Calculated properties

Al₂NiPt [Pmn2₁], (100) face, slab thickness = 4.1 Å
functional: PET-OMAD-S (machine-learned potential)
E_surf: 1.72 J m-2